Benchmark for Na2LiAu3 (P63/mmc)

### Lattice constant a
| source | value | notes |
|---|---|---|
| DFT-r2SCAN | 5.554 Å | calculated |
| experiment | 5.53 Å | ordered MgZn2 type |

### Lattice constant c
| source | value | notes |
|---|---|---|
| DFT-r2SCAN | 8.638 Å | calculated |
| experiment | 8.674 Å | ordered MgZn2 type |